First-principles data

Task: estimate the r2SCAN meta-GGA result for an isolated sheet of GaSe (biaxially strained in-plane by +2%).
Answer: ionization energy 6.04 eV

Task: estimate the r2SCAN meta-GGA result for V substituting for Ti in Ti2CSn MAX phase (P63/mmc) (under +1.6% of biaxial strain in the (0001) plane (on the ordered crystal's own axes), 1 in 16).
Answer: density of states within about 0.4 eV of the Fermi energy 0.513 states/eV per atom